Crystal, Space group, Method, Remark, Average Fermi velocity [10⁵ m/s]
TaNbRu2, P4/mmm, DFT-LDA, doubtful, 3.685